DFT results

r²SCAN run on Sr₃YSn₁₂ (space group P4/mmm, tetragonal) finished: real permittivity ε′ at 633 nm = -28, optical dielectric constant (imaginary part, 633 nm) = 20
r2SCAN+rVV10 run on GeAt₂ (space group R-3m, rhombohedral) finished: electron eff. mass (ab plane) = 0.16 m0, me*[001] = 0.53 m0
r²SCAN run on AgBO₂ (space group C2/m, monoclinic) (remark: elastically unstable) finished: second-order elastic constant C44 = 6.1 GPa, second-order elastic constant C55 = 56.0 GPa, second-order elastic constant C66 = 4.4 GPa, second-order elastic constant C15 = 34.9 GPa, second-order elastic constant C25 = 11.1 GPa, second-order elastic constant C35 = 60.6 GPa
r²SCAN run on Ti5InAl4 (space group P4/mmm) finished: DOS(EF) = 0.79 per eV per atom